| Crystal | System | Method | Remark | Result |
|---|---|---|---|---|
| Al(CH3CH(CH2)CH3)3 adsorbed on Al-terminated RuAl(100) precovered with 22.3 Ru per nm² | 1.61 nm² cell | optB88-vdW//rev-vdW-DF2 | the same calculation in rev-vdW-DF2 missed its lab check on clean surfaces; a bond is so stretched that an adsorbate may be little more than its pieces; an adsorbed state may be short-lived; it may split as it lands; the search may have missed a lower arrangement of the layer | E$_{ads}$ (negative if bound) -4.05 eV; E$_{ads}$ − E$_{ads}$(clean surface), positive if weaker -2.28 eV |
| Ir(CH2CHCH2)3 adsorbed on Ir(111) precovered with 5.6 NH per nm² | 1.61 nm² cell | RPBE//rev-vdW-DF2 | the same calculation in rev-vdW-DF2 missed its lab check on clean surfaces; the layer has a lower arrangement that the search missed; the search may have missed a lower arrangement of the layer | E$_{ads}$ (negative if bound) 0.35 eV |
| MoO$_2$Cl$_2$ on the bare NiO(100) surface | molecular adsorption, coverage 0.73 nm⁻² | r2SCAN+rVV10 | not checked against measurements; no Hubbard U | adsorption energy E$_{ads}$ (negative = exothermic) -2.02 eV |
| Al(N(CH3)2)3 adsorbed on Al/Ni-terminated NiAl(110) precovered with 2.4 acac per nm² | 1.64 nm² cell, acac: acetylacetonate | rev-vdW-DF2 | this method missed its lab check on clean surfaces | E$_{ads}$ (negative if bound) -0.57 eV; E$_{ads}$ − E$_{ads}$(clean surface), positive if weaker 2.00 eV |
| CO adsorbed on α-cristobalite SiO2(101) with 4.9 OCH3 per nm² | coverage 0.61 per nm², intact | RPBE-D3//r2SCAN+rVV10 | not checked against measurements; at best metastable, as a reacted form is lower in r2SCAN+rVV10 | adsorption energy E$_{ads}$ (negative = exothermic) -0.10 eV |
| SiH$_4$ adsorbed on F-precovered Rh(111) with 11.9 F atoms per nm² | simulation cell of 1.01 nm² in the surface plane | r2SCAN+rVV10//rev-vdW-DF2 | the same calculation in rev-vdW-DF2 missed its lab check on clean surfaces; it may split as it lands; the slab's lower magnetic state isn't used | E$_{ads}$ (negative if bound) -0.94 eV |
| N$_2$H$_4$ on EtCp-precovered Mo(110) (2.3 EtCp/nm²) | simulation cell of 1.75 nm² in the surface plane | r2SCAN+rVV10//rev-vdW-DF2 | the same calculation in rev-vdW-DF2 missed its lab check on clean surfaces | E$_{ads}$ (negative if bound) -1.13 eV |
| adsorbed SiH$_2$Cl$_2$ on CoSi(100) (mixed Co/Si termination, CH$_2$CHCH$_2$ precoverage 3.4 nm⁻²) | simulation cell of 1.17 nm² in the surface plane | optB88-vdW//rev-vdW-DF2 | the same calculation in rev-vdW-DF2 missed its lab check on clean surfaces; the layer rearranges into a higher form than its reference, and a lower one may exist; an adsorbed state may be short-lived; it may split as it lands | E$_{ads}$ (negative if bound) -1.02 eV; E$_{ads}$ − E$_{ads}$(clean surface), positive if weaker 0.58 eV |
| SiH(NMe2)3 adsorbed on bare TiN(111), ending in Ti | molecular adsorption, coverage 1.08 nm⁻² | rev-vdW-DF2 | the same calculation in r2SCAN+rVV10 missed its lab check; at best metastable, as a reacted form is lower in r2SCAN+rVV10 | adsorption energy E$_{ads}$ (negative = exothermic) -1.94 eV |
| AlH2(CH2CHCH2) adsorbed on Al-terminated Ni2Al3(10-11) | - | optB88-vdW//rev-vdW-DF2 | the same calculation in rev-vdW-DF2 missed its lab check | E$_{ads}$ (negative if bound) -2.65 eV; formation energy with Al(s), CH$_4$(g) and H$_2$(g) as reference states 1.27 eV |